Calculations on an ordered monolayer of the sulfonic acid C10H5F17O3S (R-SO3H → RSO3* + H*, R = 1H,1H,2H,2H-perfluorodecyl, H* on a surface anion) on uncoated hexagonal La₂O₃ (0001) (2.99 molecules/nm², 2 per cell) with rev-vdW-DF2 (remark: not checked against measurements; includes a rearrangement of the surface) yield a grafting energy per molecule from the vapour onto the ungrafted surface (favourable when negative) of -3.21 eV and a reaction energy per unit area relative to the uncoated surface and gas-phase molecules (negative = favorable) of -9.6 eV/nm².
With rev-vdW-DF2, we obtain for an ordered monolayer of the phosphonic acid C11H25O3P (R-PO(OH)2 → RPO3H* + ½ H2, R = undecyl) on clean Ni(111) (3.21 molecules/nm², 1 per cell) (remark: not checked against measurements) a grafting energy per molecule from the vapour onto the ungrafted surface (favourable when negative) of -2.26 eV, a reaction energy per unit area relative to the uncoated surface and gas-phase molecules (negative = favorable) of -7.3 eV/nm² and a φ (uncoated substrate) of 5.38 eV.
With r²SCAN+rVV10 on rev-vdW-DF2 geometries, we obtain for an ordered monolayer of the carboxylic acid C7H5F9O2 (R-COOH → RCOO* + H*, R = 1H,1H,2H,2H-perfluorohexyl, H* on a surface anion) on bare AlN(10-10) surface (2.16 molecules/nm², 1 per cell) (remark: not checked against measurements) a grafting energy per molecule from the vapour onto the ungrafted surface (favourable when negative) of -5.50 eV.
Calculations on an ordered monolayer of the thiol C11H24OS (R-SH → RS* + ½ H2, R = 11-hydroxyundecyl) on clean Al(111) (3.63 molecules/nm², 1 per cell) with rev-vdW-DF2 (remark: not checked against measurements; a thicker slab binds a little more weakly) yield a grafting energy per molecule from the vapour onto the ungrafted surface (favourable when negative) of -2.19 eV and a reaction energy per unit area relative to the uncoated surface and gas-phase molecules (negative = favorable) of -7.9 eV/nm².